First-principles data

Formula & System & Functional & Remark & Thermodynamic transition level ε(0/-2) relative to the valence band maximum of amorphous HfO$_{2}$ [eV] \\
\hline
O interstitial near the amorphous HfO$_{2}$/amorphous Al$_{2}$O$_{3}$ interface & 1.5 Å into the amorphous Al2O3 from interface 1, bonded to 2 O at charge +2, bonded to 2 Al + 1 Hf at charge -2 & TASK & one site in one model; not converged with the cell's size; the same calculation in HSE06 missed its lab check & 1.19 \\